{"compound": "bond-breaking step that turns adsorbed TiNI2 into adsorbed TiNI plus iodine adatom on N/Ti-terminated TiN(100)", "method": "rev-vdW-DF2", "remark": "this method puts whole depositions too far uphill", "reaction energy at infinite separation of the adsorbed species [eV]": 1.02}
{"compound": "surface reaction TiBr4(ads) + SiCl3(ads) → TiBr3(ads) + SiBrCl3(ads) on Si-terminated C54 TiSi2(111)", "method": "r2SCAN+rVV10//rev-vdW-DF2", "remark": "this method puts whole depositions too far uphill", "reaction energy at infinite separation of the adsorbed species [eV]": 0.61}
{"compound": "decomposition of surface-bound Al(CH3)2Cl to surface-bound Al(CH3)2 and chlorine adatom on Mo(111)", "method": "RPBE//rev-vdW-DF2", "remark": "this method puts whole depositions too far uphill", "reaction energy at infinite separation of the adsorbed species [eV]": -0.05}
{"compound": "reaction N(CH3)2* → CH3NCH2* + H* on Si-terminated tetragonal MoSi2(112) precovered with 1.6 N(CH3)2 per nm²", "system": "1.24 nm² of surface per periodic cell", "method": "r2SCAN+rVV10//rev-vdW-DF2", "remark": "not checked against measurements", "reaction energy at infinite separation of the adsorbed species [eV]": 0.33}
{"compound": "bond-breaking step that turns adsorbed AlBrCl into adsorbed AlBr plus chlorine adatom on Al/Sc-terminated Al3Sc(111)", "method": "optB88-vdW//rev-vdW-DF2", "remark": "this method puts whole depositions too far uphill", "reaction energy at infinite separation of the adsorbed species [eV]": -0.05}
{"compound": "Ta(CH3)* dissociation to Ta* + CH3* over Si-terminated TaSi2(10-12)", "method": "rev-vdW-DF2", "remark": "this method puts whole depositions too far uphill", "reaction energy at infinite separation of the adsorbed species [eV]": 0.44}
{"compound": "the reaction Cu(CF3C(O)CC(CF3)O)(vtms)* → Cu(vtms)* + CF3C(O)CC(CF3)O* on Al-terminated θ-CuAl2(001)", "system": "vtms: vinyltrimethylsilane, SiC5H12", "method": "RPBE//rev-vdW-DF2", "remark": "this method puts whole depositions too far uphill", "reaction energy at infinite separation of the adsorbed species [eV]": -0.81}
{"compound": "the reaction Al(CH3CH(CH2)CH3)2* + TaCl5* → Al(CH3CH(CH2)CH3)2Cl* + TaCl4* on Al-terminated Al3Ta(110)", "method": "r2SCAN+rVV10//rev-vdW-DF2", "remark": "this method puts whole depositions too far uphill; a pose with a barely broken bond is lower; the program warned about an electronic state", "reaction energy at infinite separation of the adsorbed species [eV]": -1.33}
{"compound": "GaN(0001), with three F for every four top Ga atoms", "system": "etch step *GaF2 + *N + HF(g) + HF(g) → *GaF2-F + *N-H + HF(g) (HF splitting its H-F bond over GaF2 and N, with a second HF as the proton's relay), simulation cell with a 1.05 nm² cross-section parallel to the surface", "method": "rev-vdW-DF2//r2SCAN+rVV10", "remark": "not checked against measurements; other bonds change too; the polar slab has an unscreened field; the product isn't quite the equation's", "reaction energy from the separated reactants to the separated products [eV]": -0.51, "reaction energy to the adsorbed products, referenced to the separated reactants, excluding desorption [eV]": -0.81, "energy change on desorption of the gaseous product [eV]": 0.30}
{"compound": "the reaction CCHCCO* → CCHC* + CO* on Ru(10-15)", "method": "RPBE//rev-vdW-DF2", "remark": "not checked against measurements", "reaction energy at infinite separation of the adsorbed species [eV]": -0.56}
{"compound": "amorphous Al2O3 with 7.2 OH per nm²", "system": "reaction [C4H9O3P]H* + MoF6 → [C4H9O3P]MoF5* + HF at a full inhibitor layer of butylphosphonic acid (bound by BuPO3H2 + OH* → PC4H10O3* + H2O; 5.4 per nm²), less one molecule per cell,, 1.11 nm² cell", "method": "r2SCAN+rVV10", "remark": "not checked against measurements; one patch of a glass that a learned potential made; the reference layer relaxed to a lower form; the slab has a lower form", "reaction energy from the separated reactants to the separated products [eV]": -0.55}
{"compound": "amorphous WO3 with 4.1 OH/nm² (model of the native oxide on W)", "system": "reaction Hf(OtBu)4 → Hf(OtBu)3* + OtBu* (Hf(OtBu)4 = tetrakis(tert-butoxo)hafnium), cell footprint 1.46 nm²", "method": "ωB97M-V//r2SCAN+rVV10", "remark": "not checked against measurements; one patch of a glass that a learned potential made", "ΔE_r for forming the adsorbed products from the non-interacting reactants [eV]": -1.48}